Formula  Symmetry  Method  Remark  Heat of formation [eV/atom]  experiment
Ge4S3SeTe4  P3m1  DFT (LDA)  doubtful: it includes the strain energy of another functional's geometry  -0.03  -
MgHg2ZnS4  I-42m  hybrid DFT (HSE06)  -  -0.75  -
Mg3W2N6  I4/mmm  DFT (PBEsol)  -  -0.51  -
Ag6BiSb  Pmm2  DFT (LDA)  -  0.06  -
ScCd2BiO6  R3  r2SCAN+D3(BJ)-ATM  -  -1.85  -
Hf2NbCN2  I4/mmm  r2SCAN-L  -  -1.49  -
CaPdRuSiGe  C2221  rev-vdW-DF2  -  -0.64  -
B19 TiPd  Pmma  rMS-RPBEl  -  -0.61  -
NaFeO3  R-3  hybrid DFT (HSE06)  -  -1.21  -
barium peroxide  Fm-3m  RPA@r2SCAN  doubtful: it includes the strain energy of another functional's geometry  -1.36  BaO2 (I4/mmm): formation enthalpy -634.3 kJ/mol (single crystal, 298 K)
Sc2SiGeS6  R3  DFT (LDA)  -  -1.33  -
Cd3Hg2Se3Te2  Cm  r2SCAN+D4  doubtful: it includes the strain energy of another functional's geometry  -0.47  -
ScIn2GaN4  Pmm2  DFT (PBEsol)  -  -0.41  -
Hf2TiS4Se2  Cm  HSE06+D3(BJ)  -  -1.66  -
Hf2GaSb3  P-4m2  mBEEF  -  -0.51  -
Bi2InO4F  C2/m  r2SCAN+D3(BJ)  -  -1.70  -
CsK2OCl  P4/mbm  DFT (PBEsol)  -  -1.41  -
AsVO4  I4_1/amd  rSCAN  doubtful: it includes the strain energy of another functional's geometry  -1.76  -
BaZn2Sn  R-3m  WC  -  -0.26  -
Sc3AgAl3Ge2  P-62m  DFT (r2SCAN)  -  -0.62  -
HfTi2C2  R-3m  DFT (r2SCAN)  -  -0.89  -
ZnHg4SSeTe3  Cm  TM  doubtful: it includes the strain energy of another functional's geometry  -0.15  -
La5Ag  P4/mmm  r2SCAN+rVV10  -  -0.08  -
BaPtZn2Si  I4mm  AM05  -  -0.47  -
InGa3Al2Sb6  Pmm2  DFT (LDA)  -  -0.13  -
MoIr2Zn  P4/mmm  hybrid DFT (HSE06)  -  -0.35  -
SrMgS2  P4/mmm  PET-OMAD-S (machine-learned potential)  -  -1.68  -
ordered Hf0.5Ti1.5N  Imma  r2SCAN+SOC  -  -1.41  -
LaIn4AgS8  R3m  revTPSS  doubtful: it includes the strain energy of another functional's geometry  -0.76  -
Cs2Cd3Zr2S8  P-1  MACE-MPA-0+D3(BJ) (machine-learned potential)  -  -1.13  -
Y3AuCu2  P4/mmm  DFT (PBEsol)  -  -0.44  -
La2CF2  P-3m1  r2SCAN+SOC  -  -2.57  -